Calculated properties

formula & symmetry & functional & average bond length from Li to its 5 closest atoms [angstrom] \\
\hline
Li2SnO3 & C2/c & r2SCAN & 2.101 \\
Na3LiSn2O6 & P1 & r2SCAN & 2.261 \\